Simulation summary

reaction Ru(tmm)(CO)3(g) + H2(g) → Ru(s) + 2 C2H4(g) + 3 CO(g), tmm: trimethylenemethane; ωB97M(2) with measured sublimation enthalpies (remark: the same calculation in ωB97M-V missed its lab check); enthalpy of reaction at 298 K 2.12 eV
reaction MoF5(g) + 5/4 CH3OH(g) → Mo(s) + 5/4 CO(g) + 5 HF(g); ωB97M(2) with measured sublimation enthalpies (remark: the same calculation in ωB97M-V missed its lab check); enthalpy of reaction at 298 K 0.79 eV
Rh(s) growth from the gas-phase reactants Rh(CH2CHCH2)3 + 9 O2 with 9 CO2 and 15/2 H2 as gaseous by-products; ωB97M(2) with measured sublimation enthalpies (remark: the same calculation in ωB97M-V missed its lab check); enthalpy of reaction at 298 K -38.34 eV
reaction 1/2 [IrCl3]2(g) + 3/2 HCHO(g) → Ir(s) + 3/2 CO(g) + 3 HCl(g); ωB97M-V with measured sublimation enthalpies (remark: this method missed its lab check); enthalpy of reaction at 298 K -2.46 eV